Calculated properties

compound; case; functional; remark; initial-state O 1s binding-energy shift (relative to its element's mean in the defect-free film) [eV]; initial-state O 1s binding-energy shift (relative to the same atom without the defect) [eV]
low-density amorphous InGaZnO4 (4.75 g/cm³); "O atom (of a hydroxyl; neighbours In at 2.08 Å (which has 4 O), In at 2.18 Å (6 O); H at 0.977 Å; 0.98 Å from the defect) at interstitial H (charge -1; as a hydroxyl; nearest metals In at 2.6 Å, Zn at 2.7 Å, In at 2.7 Å, Ga at 3.0 Å and Ga at 3.1 Å)"; r2SCAN; "not checked against measurements; a learned potential made the glass; metals trap two of the electrons, and in HSE06 such forms are almost never as stable as charge +1; without the cell's charged background, about 0.2 eV higher per unit of positive charge; with the core hole its sign may differ"; 0.40; 0.69